First-principles data

| compound | symmetry | system | functional | result |
|---|---|---|---|---|
| Ag3 Rb3 Sb2 | R-3m | - | PBEsol+D3 | calculated direct gap Eg,dir 1.391 eV |
| I3 Sc1 | R-3 | -1.5% (0001) biaxial strain | r2SCAN+D3(BJ) | calculated direct gap Eg,dir 2.510 eV |
| CdSnSiO5 | C2/c | at 4 GPa | M06-2X | calculated direct gap Eg,dir 7.889 eV |
| Li2 Na1 Sb1 | R3m | cell parameters taken from NaLi2As | HSE06 | calculated direct gap Eg,dir 0.718 eV |
| In2Al2PAs3 | P-4m2 | +1% biaxial strain in the (110) plane | HSE06 | calculated direct gap Eg,dir 1.534 eV; strain energy Es 1.577 meV atom⁻¹; avg. in-plane stress (+ = tension) 1.004 GPa |
| Bi1 Ca2 Nb1 O6 | C2/m | - | LDA | calculated direct gap Eg,dir 2.060 eV |
| Li2ThSnSe4 | P2/m | -3% biaxial strain in the (001) plane, other dimensions held | HSE06 | calculated direct gap Eg,dir 1.136 eV |
| S1 Sr2 Te1 | R-3m | cell parameters taken from Ba2STe | HSE06 | calculated direct gap Eg,dir 2.782 eV |